Computed values

Q: What does HSE06@PBE give for paraelectric hexagonal YGaO3?
A: The calculated bandgap is 4.27 eV.

Task: estimate the GFN1-xTB (tight binding) result for monoclinic AlB3N2As2 [Cm, No. 8].
Answer: atomic volume 10.8 Å³/atom

Task: estimate the PBE0@PBE result for orthorhombic ruthenium sesquisilicide.
Answer: calculated lowest direct bandgap 1.717 eV
Measurements on it find a band gap of 0.7 eV (orthorhombic, resistivity vs temperature).

Q: What does SevenNet-l3i5 (machine-learned potential) give for monoclinic Pb2ZrSnO6 [Cm, No. 8]?
A: The bulk modulus K is 110 GPa.